| formula | symmetry | case | method | surface energy [J/m2] |
|---|---|---|---|---|
| trigonal Al2CuRu3 | P-3m1, trigonal | (11-20) slab, 6.3 Å thick film | DFT-PBEsol | 2.5 |